Calculations on the gas-phase reaction SnH3Cl → SnH2 + HCl with transition-state theory on ωB97M-V//PBE0-D3(BJ) (remark: not checked against measurements) yield a log10 of the HPL rate constant k∞ in s⁻¹ at 200 °C of -9.1, a log10 of the HPL rate constant k∞ in s⁻¹ at 300 °C of -5.1 and a log10 of the HPL rate constant k∞ in s⁻¹ at 400 °C of -2.2.

With r2SCAN+rVV10, we obtain for the reaction O-H* + Mo(cht)(CO)3 → O-Mo(CO)3(cht·H)* (Mo(cht)(CO)3 = tricarbonyl(cycloheptatriene)molybdenum) on methylated amorphous SiO2 (a model of SiOCH), with 2.8 Si-CH3 and 1.4 OH per nm² (1.45 nm² cell) (remark: this method missed its lab check on barriers; a lower path may exist; a structure isn't fully relaxed; one patch of a glass that a learned potential made; the slab may have a lower form) an energy barrier with respect to the adsorbed state of 0.86 eV and an ETS − E(separated reactants) of 0.04 eV.

With ωB97M-V//ωB97X-D3(BJ), we obtain for gas-phase negative ion formation via e⁻ + PbOF → PbO⁻ + F (remark: not checked against measurements) a 0 K thermochemical threshold energy of 2.15 eV.

Calculations on an In atom (bonded to 5 O; to 6 O without the defect; 2.85 Å from the defect) at an O vacancy (charge +2; the missing O was bonded to 3 In and 1 Zn; nearest metals Zn at 1.9 Å, In at 2.1 Å, In at 2.4 Å, In at 2.9 Å and In at 3.3 Å) in amorphous InZnO_x (In/Zn = 2/1) with LAK on r2SCAN geometries (remark: such values missed their lab check, which had only other elements; a learned potential made the glass; includes a lasting rearrangement of the glass) yield a ¹¹⁵In nuclear quadrupole coupling constant (C_Q) of 186 MHz.

With HSE06 (partly with r2SCAN force constants) + T-matrix and Boltzmann transport, we obtain for substitutional tin on the germanium site in zincblende GeSi (F-43m) (ordered structure, neutral charge state) (remark: the same calculation in r2SCAN missed its lab check; the real, disordered material conducts heat much less well) a defect density threshold for 10% suppression of κph at T = 300 K of 8.1e+18 cm⁻³ and a defect density threshold for 50% suppression of κph at T = 300 K of 1.4e+20 cm⁻³.

With scalar-relativistic r2SCAN, we obtain for an isolated neutral Nb–Sn atom pair (lowest unrestricted SCF solution located) a difference between the numbers of majority- and minority-spin electrons at 0.35 Å of 3, a difference between the numbers of majority- and minority-spin electrons at 0.4 Å of 3, a difference between the numbers of majority- and minority-spin electrons at 0.45 Å of 3, a difference between the numbers of majority- and minority-spin electrons at 0.5 Å of 7, a difference between the numbers of majority- and minority-spin electrons at 0.6 Å of 1 and a difference between the numbers of majority- and minority-spin electrons at 0.7 Å of 1.

Calculations on an isolated neutral Ru–Bi atom pair (lowest-energy electronic solution found, head-on encounter, energy as ECM) with scalar-relativistic r2SCAN (remark: not checked against measurements) yield a minimum interatomic separation R_min in a collision at 300 eV of 1.009 angstrom, a minimum interatomic separation R_min in a collision at 1000 eV of 0.755 angstrom and a minimum interatomic separation R_min in a collision at 3000 eV of 0.553 angstrom.

Calculations on the gas-phase reaction Ti(NCO)(OMe)3 → Ti(OMe)3 + NCO with a collision-limit estimate on ωB97M(2)//PBE0-D3(BJ) (remark: not checked against measurements) yield a log10 of an upper bound on the high-pressure rate constant in s⁻¹ at 200 °C of -27.0, a log10 of an upper bound on the high-pressure rate constant in s⁻¹ at 300 °C of -18.7 and a log10 of an upper bound on the high-pressure rate constant in s⁻¹ at 400 °C of -12.8.

Calculations on scandium in an interstitial position in Si-I (charge 0, spin 3/2, about Td symmetry, nucleus: Si with 4 Si at 2.32 to 2.35 Å, 4.82 Å from the atom with the most spin, mean of 4 alike) with r2SCAN on HSE06 geometries (remark: the ground state is unsure; sensitive to the k-mesh) yield a Voronoi spin population of the atom of 0.009 electrons.

Calculations on the reaction Ru(C2H5)Cp(CO)2* → Ru(C2H4)Cp(CO)2* + H* on Ru(0001) precovered with 1.9 (Cp) per nm² (surface cell area 1.59 nm²) with harmonic transition-state theory on RPBE//rev-vdW-DF2 (remark: may be too fast, as any rise to the separated fragments isn't counted) yield a log10(reaction probability per collision from the gas) at 300 °C, site blocking by the layer ignored of -17.2.

Calculations on an isolated neutral H–Ni atom pair (lowest electronic state found, classical scattering, repulsive part of the potential, vs. center-of-mass energy) with scalar-relativistic LDA (remark: not checked against measurements) yield a MTCS at 100 eV of 0.713 Å², a MTCS at 300 eV of 0.341 Å², a MTCS at 1000 eV of 0.123 Å² and a MTCS at 3000 eV of 0.0368 Å².

Calculations on Rh(CH3NC(CH3)NCH2) on the Rh(111) surface with rev-vdW-DF2 (remark: this method missed its lab check) yield a reaction energy to form it from solid rhodium and gaseous CH4, NH3 and H2 of 4.63 eV.